With DFT (PBEsol), we obtain for Cs3BiSbBr9 (P3m1) a m_e* of 0.36 mₑ.